## third transition state in the aqueous cleavage of the Hf-O bond of Hf(OH)3-OY(OH)2(H2O) (a cluster model of doped or mixed HfO2) by HF with H3O⁺, 3 further explicit waters, etchant at 1 mol/L, its parts already together, a path on which the metal first binds the new group; at this point: Hf-O breaks
ωB97M-V/SMD//B3LYP-D4 results
Hf-O Wiberg bond order (bond to the leaving group): 0.04
intrinsic atomic orbital partial charge on the central hafnium atom: 1.82 e
leaving O atom charge (IAO): -0.70 e

## second intermediate in the aqueous cleavage of the Hf-O bond of Hf(OH)3-OTi(OH)3 (a cluster model of doped or mixed HfO2) by HF with H3O⁺, 3 further explicit waters, etchant at 1 mol/L, its parts already together, a path on which the metal first binds the new group; at this point: with the bond whole and a new group other than water on the metal
ωB97M-V/SMD//B3LYP-D4 results
Hf-O Wiberg bond order (bond to the leaving group): 0.42
intrinsic atomic orbital partial charge on the central hafnium atom: 1.84 e
leaving O atom charge (IAO): -0.80 e
Hf-F WBO (newly formed bond): 0.73

## third intermediate in the aqueous cleavage of the Hf-O bond of Hf(OH)3-OHf(OH)3 (a cluster model of HfO2) by HF2⁻, 2 further explicit waters, etchant at 1 mol/L, a path on which the metal first binds the new group; at this point: with the bond whole and a new group other than water on the metal
ωB97M-V/SMD//B3LYP-D4 results
Hf-O Wiberg bond order (bond to the leaving group): 0.42
intrinsic atomic orbital partial charge on the central hafnium atom: 1.76 e
leaving O atom charge (IAO): -0.83 e

## third transition state in the aqueous cleavage of the Hf-O bond of Hf(OH)3-OZr(OH)3 (a cluster model of doped or mixed HfO2) by HF with H3O⁺, 3 further explicit waters, etchant at 1 mol/L, its parts already together, a path on which the metal first binds the new group; at this point: Hf-O breaks
ωB97M-V/SMD//B3LYP-D4 results
Hf-O Wiberg bond order (bond to the leaving group): 0.05
intrinsic atomic orbital partial charge on the central hafnium atom: 1.86 e
leaving O atom charge (IAO): -0.81 e

## TS1 (aqueous Hf–O cleavage by H2PO4⁻, Hf(OH)3-OHf(OH)3 cluster model of HfO2), 3 further explicit waters, etchant at 1 mol/L, a path on which the metal first binds the new group; at this point: Hf-O forms
ωB97M-V/SMD//B3LYP-D4 results
Hf-O Wiberg bond order (bond to the leaving group): 0.90
intrinsic atomic orbital partial charge on the central hafnium atom: 1.75 e
leaving O atom charge (IAO): -0.85 e
WBI of the forming Hf–O bond: 0.12